Compound & Space group & Case & Method & Result \\
\hline
TiRu$_{3}$O$_{8}$ & Immm & - & r2SCAN meta-GGA & ratio of the second-greatest to the greatest of the three principal plasma energies 0.70; share of sunlight that a flat surface absorbs 63 %; transmittance of daylight through a film 10 nm thick 54 %; plasmonic quality −ε1/ε2 at 633 nm 0.00; reflectance at 633 nm 27 %; contrast of the reflectance between polarisations at 633 nm 22 points \\
RuAl$_{3}$ & P4$_{2}$/mnm & - & r2SCAN meta-GGA & energy of formation -0.52 eV/atom \\
ZrTi2Sb & Cmcm & (131) surface & DFT (PBEsol) & surface energy 1.68 J/m2 \\
Sc2AsSe & P63/mmc & - & phonons alone in r2SCAN, at 300 K & mean free path of electrons at 300 K in r2SCAN, with any correction for spin-orbit coupling 6.7 nm; phonon-limited resistivity at 300 K in r2SCAN, with any correction for spin-orbit coupling 26.53 μΩ cm \\
BaLa$_{2}$ZnO$_{5}$ & I4/mcm & - & DD-r2SCANH with spin-orbit coupling & excess of the least direct gap over the band gap by DD-r2SCANH 0.34 eV \\
GeNb$_{2}$O$_{6}$ & C2/c & - & G0W0 with spin-orbit coupling & calculated band gap 3.41 eV \\
NaLi$_{2}$Ag$_{2}$ & P4/mmm & - & G0W0@r2SCAN & lifetime of electrons at 2 eV by G0W0 4.3 fs; inelastic mean free path of electrons at 2 eV by G0W0 3.8 nm; inelastic mean free path of electrons at 5 eV by G0W0 1.04 nm; lifetime of holes at 2 eV by G0W0 3.7 fs; inelastic mean free path of holes at 2 eV by G0W0 3.1 nm \\
BaPbHf2O6 & Imm2 & - & HSE06 hybrid DFT & volume 14.5 Å³/atom \\
SrNi$_{2}$F$_{6}$ & P$\bar{3}$1m & - & r2SCAN+U & density 4.24 g/cm³; energy above competing phases 14 meV/atom \\
orthorhombic Ba2SiO4 & Pnma & - & r2SCAN meta-GGA & electronic permittivity by r2SCAN 3.37 \\
Pd$_{2}$InTe & P2$_{1}$/c & (100) face & r2SCAN meta-GGA & work function 4.92 eV \\
LaHg$_{2}$ & P6/mmm & (10$\bar{1}$1) face & r2SCAN meta-GGA & surface energy 0.73 J/m2 \\